DFT results

amorphous oxide of Ga and Zn in the atomic ratio 1:2, Zn atom (bonded to 4 O at 1.93 to 2.07 Å), pristine, quenched model 7 by r²SCAN (remark: such values missed their lab check; a learned potential made the glass) -> zinc-67 quadrupolar coupling C_Q 15.4 MHz, electric field gradient asymmetry parameter 0.66
wurtzite-type AlN with magnesium substituted on 16.7% and hafnium on 16.7% of the cation sites, biaxially strained (+2%) (0001) film, single Al32Mg8Hf8N48 SQS, coherent polarization reversal through the layered hexagonal phase by r2SCAN+rVV10 -> volume per cation site at the transition state 20.83 Å³, c/a ratio in the transition-state geometry 1.338, computed energy gap (at the transition state) 1.27 eV
AlN, Ge_Al–Mg_Al, charge +1, spin 1/2, about Cs symmetry, nucleus: N with 4 Al at 1.89 to 1.90 Å, 2.9 Å from the atom with the most spin, mean of 2 alike by HSE06 -> smallest-magnitude principal value of the ¹⁴N hyperfine tensor -0.84 MHz, intermediate-magnitude principal value of the ¹⁴N hyperfine tensor -0.87 MHz, principal ¹⁴N hyperfine coupling constant of largest magnitude 9.09 MHz, core contribution to A_iso(¹⁴N) -3.20 MHz
zircon-type ZrSiO4, Va_O–Va_Si, charge -3, spin 1/2, about Cs symmetry, nucleus: O with 1 Si at 1.62 Å and 2 Zr at 2.15 to 2.25 Å, 2.15 Å from the atom with the most spin by DD-PBE0 on HSE06 geometries -> isotropic hyperfine parameter a for ¹⁷O -33.9 MHz, ¹⁷O anisotropic HFCC A_aniso (A∥ = A_iso + 2A_aniso) -1.63 MHz, ¹⁷O quadrupole coupling constant -2.72 MHz, spin-up minus spin-down electron count in the atom's Voronoi cell 0.019 electrons